formula & method & energy referenced to the starting point [eV] \\
\hline
Si: silicon with 1 B and 2 O added, and 2 Si removed, in charge state −1, structure ff365e & DFT-r2SCAN & -1.76 \\
HfO2: monoclinic HfO2 with 1 C, 1 N and 1 H added, and 1 O removed, structure bf05fa & DFT-r2SCAN & -7.75 \\
SiC: 4H-SiC with 3 O added, structure acf5cb & DFT-r2SCAN & -1.44 \\